Simulation summary

[DFT-HSE06] CdMg4Se6Zn (C2/m) (remark: without LO-TO splitting): highest zone-center phonon = 322 cm-1
[DFT-PBEsol] AlAsIn2Sb2 (P3m1) (remark: without LO-TO splitting): highest zone-center phonon = 335 cm-1
[DFT-PBEsol] Ag2AuPt (R3m) (remark: without LO-TO splitting): highest zone-center phonon = 181 cm-1
[DFT-PBEsol] Pb2SnSTe2 (P3m1), at 6 GPa (remark: without LO-TO splitting): highest zone-center phonon = 200 cm-1
[DFT-HSE06] CsKBiF6 (P3m1) (remark: without LO-TO splitting): highest zone-center phonon = 479 cm-1
[DFT-r2SCAN] Ge2HgNiY (I-4m2), (001) plane strained biaxially by +0.75% (remark: without LO-TO splitting): highest zone-center phonon = 272 cm-1
[DFT-PBEsol] ordered Rb0.5K1.5S (P-4m2), at the lattice parameters of CsK3S2 (remark: without LO-TO splitting): highest zone-center phonon = 176 cm-1
[DFT-r2SCAN] Al3N2Sb (P3m1) (remark: without LO-TO splitting): highest zone-center phonon = 807 cm-1